First-principles data

PET-OMat-S (machine-learned potential) gives a neutral gallium-on-selenium antisite defect (GaSe) (site 2 of 3) in ordered GaSe0.5S0.5 (Cm) (36-atom cell, chemical potentials of the pure elements) (remark: doubtful: it includes the strain energy of another functional's geometry) an E_f of 3.00 eV.
DFT-PBEsol predicts that a bismuth atom occupying a sulfur lattice site (BiS) in K2SCl6 (C2/m) (substituted fraction x = 1/4) has a M_tot per cell of 0.975 μB and a maximum local spin moment of 0.132 μB.
DFT-HSE06 gives a neutral vacant iridium site (VIr) in IrRh (Pmmn) (supercell size: 32 atoms) an electronic DOS in a window of about ±0.4 eV centered on the Fermi energy of 0.830 states/eV per atom.
PET-OMat-S (machine-learned potential) gives a rhodium atom occupying a tellurium lattice site (RhTe) in tellurium trioxide (R-3c) (substituted fraction x = 1/8) a substitutional energy of 2.80 eV.
r2SCAN+SOC gives a MgHg2Te3(100) slab (Cmc21) (film 13.7 angstroms in thickness) (remark: doubtful: it includes the strain energy of another functional's geometry) a surface energy per unit area of 0.12 J/m2.
DFT-r2SCAN gives Au2SiO3 (Cc) a ΔHf of -1.30 eV per atom.
DFT-HSE06 gives Cs3Rb2CuBiSb (R3m) a bulk modulus B of 13 GPa.
optB88-vdW gives the (101) surface of Nb3Pd2 (I4/mmm) (5.5 Å film) (remark: doubtful: it includes the strain energy of another functional's geometry) a surface energy per unit area of 2.27 J/m2.
DFT-r2SCAN predicts that the (111) surface of Mg2C (Fm-3m) (12.5 Å film) has a calculated minimum direct energy gap of 1.005 eV.
HSE06+D3(BJ) gives a silicon atom occupying an arsenic lattice site (SiAs) in InAsS3 (Pnma) (substituted fraction x = 1/8) (remark: doubtful: it includes the strain energy of another functional's geometry) a substitutional energy of 0.20 eV.
DFT-r2SCAN predicts that a ScW(001) slab (P4/nmm) (film 15.0 angstroms in thickness) has a surface energy per unit area of 0.80 J/m2.
In experiments on SnS (Pnma), the electron affinity is 3.65 eV (single crystal, 300 K, XPS and IPES). DFT (LDA) predicts that a tin monosulfide(001) slab (P4/nmm) (film 23.0 angstroms in thickness) has an electron affinity (EA) of 3.81 eV.
DFT-PBEsol predicts that ordered YSn0.75Si1.25 (C2) has a ΔHf of -0.48 eV per atom.
DFT-PBEsol gives a LaYCu2(110) slab (Fm-3m) (film 7.5 angstroms in thickness) a workfunction of 3.06 eV.
HSEsol gives ordered K0.5Rb0.5UO3 (Fm-3m) a calculated HOMO-LUMO energy gap ΔEHL of 3.283 eV and a maximum local spin moment of 0.871 μB.
DFT-r2SCAN gives Pd3PtS8 (C2/m) a density ρ of 6.005 g/cc, a mean nearest-neighbour distance of 2.163 angstrom, a lattice constant a of 9.641 angstrom, a lattice parameter b of 7.745 angstrom, a unit-cell parameter c of 7.463 angstrom and an angle between the a and c axes of the conventional cell of 130.1 deg.